| compound | space group | system | functional | result |
|---|---|---|---|---|
| CsLi2Br2Cl | Cmcm | - | r2SCAN+rVV10 | mean atomic volume 28 Å³ per atom |
| PbSb2Te4 | R-3m | - | r2SCAN+rVV10 | average Bader volume of Pb 27.3 Å3; average Bader volume of Sb 26.0 Å3; average Bader volume of Te 38.3 Å3 |
| BaZn2(SeO3)2Cl2 | R-3m, no. 166 | - | r²SCAN | r2SCAN E_g w/o SOC 4.73 eV |
| LaAg5Cl8 | I-4, no. 82 | - | r2SCAN + SOC | spin-splitting energy ΔE (VB) 23 meV; SOC-induced conduction-band spin splitting 0.00 meV |
| EuYbCu2Sb2 | P-3m1, no. 164 | - | r²SCAN | magnetization 0.58 T; spin polarization ratio at the Fermi level 68 % |
| Ta2AgAl3 | P63/mmc, no. 194 | - | r²SCAN | formation energy -0.3 eV atom⁻¹ |
| Sc5Pb3 | P63/mcm, no. 193 | - | r²SCAN | magnetization M 0.1 Bohr magnetons per atom |
| CsKSnS3 | C2/m | - | r2SCAN + SOC | r2SCAN E_g w/ SOC 2.80 eV |
| Cr4GaAl | P4/mmm | - | r²SCAN | electronic DOS at the Fermi energy 0.17 per eV per atom |
| SrAg2PuCl8 | P-1, no. 2 | - | r2SCAN+rVV10 | mean atomic volume 27 Å³ per atom |
| BaHf3N4 | P63/mmc | - | r²SCAN | barium electric field gradient (V_zz) -36.0 ×10²¹ V/m²; quadrupole asymmetry parameter for barium 0.00; abs(C_Q) for Ba 206 MHz; highest NQR transition frequency for Ba 103 MHz |
| AuSbO3 | C2/m | - | HSE06 | calculated E_g^dir 0.51 eV; calculated E_g^SOC 0.44 eV; calculated SOC-corrected minimum direct gap 0.44 eV |
| PrDyYb2S6 | P21/m | - | r2SCAN+rVV10 | formation energy -2.3 eV atom⁻¹ |
| ScMg2In | Amm2, no. 38 | - | r²SCAN | minimum magnesium–indium bond distance d_min 3.00 Å; minimum scandium–indium bond distance d_min 3.00 Å; first-neighbor distance r(Mg–Mg) 3.08 Å; minimum scandium–magnesium bond distance d_min 3.09 Å |
| MnAuGa | Immm, no. 71 | - | r²SCAN | plasma frequency 4.12 eV; root-mean-square Fermi velocity 6.56 ×10⁵ m/s; product of resistivity and mean free path 20.6 ×10⁻¹⁶ Ω m²; lowest free-carrier plasma energy 3.30 eV; maximum plasma energy ħω_p 5.23 eV; product of bulk resistivity and mean free path (ρ_0λ) along the optimal axis 13.9 ×10⁻¹⁶ Ω m² |
| Ba3Sb2 | I-42d, no. 122 | 121Sb Mössbauer spectroscopy | r2SCAN+rVV10 | site-averaged isomer shift δ_IS (rel. to InSb) 1.11 mm/s |
| LaGaSi | P3m1, no. 156 | - | r²SCAN | worst-axis ρ_0λ 38.3 ×10⁻¹⁶ Ω m² |
| Rb2LiInAs2 | Ibam, no. 72 | - | r2SCAN+rVV10 | rubidium electric field gradient (V_zz) -1.33 ×10²¹ V/m²; quadrupole asymmetry parameter for rubidium 0.51; abs(C_Q) for Rb 4.29 MHz; highest NQR transition frequency for Rb 2.23 MHz; lithium electric field gradient (V_zz) 0.08 ×10²¹ V/m²; quadrupole asymmetry parameter for lithium 0.88 |
| Mg6RhCu5 | Cmmm, no. 65 | - | r²SCAN | bare conduction-electron plasma energy E_p 6.87 eV; unscreened plasma energy (minimum over polarisation directions) 6.71 eV; first (lowest) plasmon energy 13.94 eV; plasmonic quality factor −ε_1/ε_2 at 633 nm 0.92; solar absorptance of an opaque sample 21 %; T_lum (film thickness 10 nm) 28 % |
| V2RuRh9 | P4/mmm, no. 123 | - | r²SCAN | formation energy -0.2 eV atom⁻¹ |
| Mg3RuO6 | R-3 | - | r²SCAN | elastic tensor component C11 250 GPa; elastic tensor component C12 102 GPa; elastic tensor component C13 100 GPa; elastic tensor component C33 192 GPa; elastic tensor component C44 62.7 GPa; elastic tensor component C14 -5.0 GPa |
| RhPt9Zn2 | P4/mmm, no. 123 | - | r²SCAN | average Bader volume of Rh 13.3 Å3; average Bader volume of Pt 16.1 Å3; average Bader volume of Zn 9.7 Å3 |
| GeHTe | P-1 | - | HSE06 | calculated bandgap 0.4 eV |
| YbFeO4 | I41/amd, no. 141 | - | HSE06 | max abs(m) in Fe atomic spheres 2.33 Bohr magnetons; max abs(m) in Yb atomic spheres 0.99 Bohr magnetons |